Calculated properties

Task: estimate the DFT (r2SCAN) result for Mn2NbZr in #123.
Answer: volume 17.4 Å³/atom